Computed values

Ni2PdCa (space group No. 166), neutral missing Pd atom (6-fold site), 36 atoms per supercell by r²SCAN+rVV10 => DOS near EF (about ±0.4 eV) 0.695 states/eV per atom, spin polarization P close to the Fermi level -52.97 %, total magnetic moment per cell 9.397 μB, largest local magnetic moment (spin contribution) 0.635 μB
Bi3Sn3Cu5Au (space group No. 156), Ag substituting for Cu (site 1 of 5), 1-in-15 replacement by optB86b-vdW => DOS near EF (about ±0.4 eV) 0.397 states/eV per atom
Mo3ZrS8 (space group No. 44), Cl substituting for S (site 2 of 4), 1-in-16 replacement by LDA => DOS near EF (about ±0.4 eV) 0.271 states/eV per atom
PtIn2 (space group Fm-3m), Mn substituting for Pt, 1 in 8 by LAK => DOS near EF (about ±0.4 eV) 0.380 states/eV per atom, spin polarization P close to the Fermi level -4.17 %, total magnetic moment per cell 3.641 μB, largest local magnetic moment (spin contribution) 3.814 μB
Sn3InTi12 (space group No. 47), neutral missing Ti atom (site 1 of 5), 32 atoms per supercell by r²SCAN+SOC => DOS near EF (about ±0.4 eV) 1.356 states/eV per atom
RhPdGa (space group I4mm) by BEEF-vdW => DOS near EF (about ±0.4 eV) 0.653 states/eV per atom
GaMgRu4Fe2 (space group No. 123) by PBEsol => DOS near EF (about ±0.4 eV) 0.851 states/eV per atom, spin polarization P close to the Fermi level 31.74 %, largest local magnetic moment (spin contribution) 2.569 μB
Nb4TiC4 (space group No. 87), B substituting for C, 1-in-16 replacement by r²SCAN+D3(BJ)-ATM => DOS near EF (about ±0.4 eV) 0.390 states/eV per atom
Ti3FeN (space group Cmcm), S substituting for N, 1 in 6 by PBEsol => DOS near EF (about ±0.4 eV) 0.725 states/eV per atom
W2Rh3Zn (space group P4/mmm), neutral Zn-on-Rh antisite (next to 4 Rh, 4 W and 4 Zn), 24-atom cell by PBEsol => DOS near EF (about ±0.4 eV) 0.501 states/eV per atom
Sn4NbS6Se4 (space group No. 156) by HSE06+D3(BJ) => DOS near EF (about ±0.4 eV) 0.120 states/eV per atom
Cu7Rh (space group No. 225), neutral interstitial N, 32 atoms per supercell by PBEsol => DOS near EF (about ±0.4 eV) 0.399 states/eV per atom
PtNbHfS6 (space group No. 156), neutral S-on-Hf antisite defect, 36 atoms per supercell by rVV10 => DOS near EF (about ±0.4 eV) 0.253 states/eV per atom
Li4IrO5 (space group I4/m) by HSE06 => DOS near EF (about ±0.4 eV) 0.238 states/eV per atom
RuIr3O8 (space group No. 71) by PBEsol => DOS near EF (about ±0.4 eV) 0.465 states/eV per atom, polycrystalline shear modulus in the Voigt-Reuss-Hill approximation 105.5 GPa, E_VRH 282.9 GPa, ΔH_mix relative to RuO2 (P42/mnm) and IrO2 (P42/mnm) -8.946 meV/atom, Poisson's ratio from the Hill-averaged bulk and shear moduli 0.341, speed of sound (longitudinal, polycrystalline) 6.402 km/s
Ga5MnSc6 (space group No. 71), Mg substituting for Sc (next to 6 Ga, 2 Mn and 6 Sc), 1-in-12 replacement by HSE06 => DOS near EF (about ±0.4 eV) 0.291 states/eV per atom
AgNi2Zr2 (space group No. 127), Al substituting for Ni, 1-in-12 replacement by HSE06 => DOS near EF (about ±0.4 eV) 0.588 states/eV per atom
Zr8N3O2 (space group No. 12), Sn substituting for Zr (next to 2 N and 2 O), 1-in-16 replacement by HSE06 => DOS near EF (about ±0.4 eV) 0.329 states/eV per atom
InIr2Sc (space group No. 225), neutral Sc-on-In antisite defect, 32 atoms per supercell by HSE06 (remark: doubtful: the average over energy may be far from the value at the Fermi level itself, and can even change the other way) => DOS near EF (about ±0.4 eV) 0.143 states/eV per atom
ZnMn3La2Ge4 (space group No. 115), neutral Ge-on-Mn antisite defect (site 3 of 3), 30 atoms per supercell by PBEsol => DOS near EF (about ±0.4 eV) 0.578 states/eV per atom, spin polarization P close to the Fermi level -26.69 %, total magnetic moment per cell 17.39 μB, largest local magnetic moment (spin contribution) 2.872 μB
MoNb2TaC2 (space group No. 156) by HISS => DOS near EF (about ±0.4 eV) 0.273 states/eV per atom
Pt5S4Se3Te3 (space group No. 156), neutral Te-on-Se antisite defect (site 1 of 3), 45 atoms per supercell by r²SCAN+D3(BJ) => DOS near EF (about ±0.4 eV) 0.252 states/eV per atom
ScZn2 (space group P63/mmc) by SG4 => DOS near EF (about ±0.4 eV) 0.843 states/eV per atom
Sn3Ge3Si2 (space group No. 6), In substituting for Sn (next to 3 Ge and 1 Sn), 1-in-12 replacement by PBEsol => DOS near EF (about ±0.4 eV) 0.143 states/eV per atom